LiGa2 (space group Imma) by DFT-r2SCAN => average volume per atom 17.1 Å3/atom
LiGeBO<sub>4</sub> (space group R-3, rhombohedral) by r2SCAN+rVV10 => ρ<sub>calc</sub> 3.72 g/cm^3, E<sub>coh</sub> per atom 5.53 eV per atom
HfSeS (space group P-3m1, trigonal), temperature: 300 by Boltzmann equation in PET-MAD (on a structure that the potential relaxed and DFT didn't) => mean phonon thermal conductivity κ<sub>ph</sub> at 300 K from the Peierls-Boltzmann equation with a learned interatomic potential 8.30 W/mK, BTE-calculated κ<sub>latt</sub> in the direction of easiest heat flow at 300 K (ML interatomic potential) 12.10 W/mK, lattice thermal conductivity along the least conductive direction at 300 K (BTE, machine-learned potential) 0.70 W/mK, κ<sub>L</sub>,max/κ<sub>L</sub>,min at 300 K (MLIP, BTE) 17.20, mean phonon thermal conductivity κ<sub>ph</sub> at 300 K for isotopically pure material (Boltzmann transport, machine-learned force field) 8.40 W/mK, average phonon linewidth-to-frequency ratio at 300 K from the Boltzmann transport equation with a machine-learned interatomic potential 2.8 %
beta-GaSe (space group P6<sub>3</sub>/mmc, hexagonal) by r2SCAN+D4 => formation energy per atom -0.68 eV per atom [measured: GaSe (phase not stated): formation enthalpy -38.5 kcal/mol (298 K)]
LuCoIn<sub>5</sub> (space group P4/mmm, tetragonal) by DFT-PBEsol => electron-phonon resistivity at 300 K along the direction of highest conductivity 11.74 uOhm cm, ρ<sub>max</sub>/ρ<sub>min</sub> over crystal directions 1.72, Ziman resistivity ρ<sub>e</sub>-ph at T = 77 K 2.61 uOhm cm, phonon-limited TCR at 300 K 0.35 % per K, Drude relaxation time at 300 K 17.5 fs, unscreened plasma energy ħω_p calculated with the PBEsol functional 4.53 eV
SrAg<sub>2</sub>Bi<sub>2</sub> (space group P4/nmm, tetragonal) by DFT-r2SCAN => formation energy per atom -0.38 eV per atom
Na2Sr2Hg (space group P4/mmm), wavelength: 633, thickness: 10 by PBEsol, from the optical spectrum => free-carrier plasma energy 3.68 eV
Sr4NiPdAg2 (space group P-6m2) by DFT-r2SCAN => magnetic moment per atom 0.00 μB/atom
K<sub>2</sub>PbF<sub>6</sub> (space group P31c, trigonal) by DFT-r2SCAN => ε<sub>inf</sub> 2.16, wavenumber of the lowest optical phonon at the Γ point 44 cm^-1, wavenumber of the highest vibrational mode at the Brillouin zone center with TO–LO splitting 517 cm^-1, mean wavenumber of the polar vibrational modes 116 cm^-1
NaPdSn (space group Pnma, orthorhombic) by PBEsol, Reuss's bound at 300 K => PBEsol Reuss bulk modulus K<sub>R</sub> at 300 K 56.2 GPa
CuBr-IV by r2SCAN+D4, averaged at 300 K => average hole effective mass 1.61 mₑ [measured: CuBr (F-43m): hole mass 1.4 m_e]
In<sub>3</sub>AsTe<sub>2</sub>Br<sub>2</sub> (space group P3m1, trigonal) by DFT-HSE06 => calculated electronic band gap 1.28 eV
LiMg<sub>2</sub>In<sub>3</sub> (space group Pmma, orthorhombic) by DFT-r2SCAN => photon-energy span of the hyperbolic band 0.00 eV, CIE 1976 a,b chroma 2, CIELAB lightness 90, a* value 1, CIE b* 1, lowest principal plasma energy 5.93 eV
GaVO<sub>4</sub> (space group I4<sub>1</sub>md, tetragonal) by DD-r2SCANH with spin-orbit coupling => calculated electronic band gap 2.01 eV
Sc<sub>2</sub>Tc<sub>3</sub>Ru (space group R-3m, rhombohedral) by PBEsol with the coupling to phonons => Sommerfeld coefficient 23.83 mJ/(mol K²)
PdTeSe (space group P-3m1, trigonal) by r2SCAN+rVV10 => fraction of incident solar radiation absorbed by a flat surface 26 %, localized surface plasmon resonance quality factor −ε<sub>1</sub>/ε<sub>2</sub> at 633 nm 0.82, reflectance (633 nm) 75 %, T<sub>vis</sub> (daylight, 10 nm thick film) 20 %, reflectivity difference ΔR between polarisations at λ = 633 nm 9 points, average interband ε<sub>2</sub> from 800 to 2500 nm 54.2